First-principles data

r2SCAN predicts that Ba3TiIr2O9 in P63/mmc has a bulk modulus of 151 GPa.
r2SCAN predicts that a (110)-oriented surface of YSc₂CdN (yttrium scandium cadmium nitride) in P4/mmm, no. 123 has a surface energy σ of 1.53 J m-2.
HSE06 gives Sr₃Al₂F₁₂ (strontium aluminum fluoride) in Ia-3d, no. 230 a calculated energy band gap of 9.52 eV.
HSE06 gives beryllium silicon nitride in P2₁2₁2₁, no. 19 a ΔHf of -1.27 eV/atom.
r2SCAN predicts that the La-Mn-Bi compound LaMnBi₂ in P4/nmm, no. 129 (remark: the magnetic order is undecided) has a magnetization M of 0.00 μB/atom.
r2SCAN gives a (321)-oriented surface of W-Pd compound WPd₁₂ in Im-3, no. 204 a surface energy σ of 1.77 J m-2.
r2SCAN predicts that Rb₆Pb₆Ti₄Si₂O₂₁ in P-31m, no. 162 has a bulk modulus of 40 GPa.
r2SCAN+rVV10 predicts that the (001) surface of CsGaSi3P4 in P21/m has a semilocal IP of 1.56 eV and an electron affinity χ from a semilocal functional of -0.04 eV.